Calculated properties

Crystal & Space group & System & Theory & Result \\
\hline
HfZrO₄ (HZO) & Pc, no. 7 & C_O–Mg_Hf complex, polar orthorhombic phase, Hf and Zr in alternate (001) planes, charge -1, spin 1/2, on the O site with 2 Hf and 1 Zr at a mean 2.11 Å, about C1 symmetry, nucleus: O with 1 C at 1.40 Å, 1 Mg at 2.01 Å and 1 Zr at 2.14 Å, 1.4 Å from the atom with the most spin & PBEsol on HSE06 geometries & isotropic ¹⁷O hyperfine coupling a -7.20 MHz; axial ¹⁷O hyperfine coupling b (A∥ = a + 2b) -21.5 MHz; quadrupole coupling eQVzz/h of ¹⁷O -6.85 MHz; net spin on the atom (in its Voronoi cell) 0.132 electrons \\
monoclinic hafnia & - & Ca_Hf–Ta_Hf complex, charge -2, spin 1/2, about C1 symmetry, nucleus: O with 1 Hf at 1.98 Å, 1 Ta at 1.99 Å and 1 Ca at 2.33 Å, 1.99 Å from the atom with the most spin & DD-PBE0 on HSE06 geometries & isotropic ¹⁷O hyperfine coupling a 5.32 MHz; axial ¹⁷O hyperfine coupling b (A∥ = a + 2b) -3.66 MHz; net spin on the atom (in its Voronoi cell) 0.042 electrons \\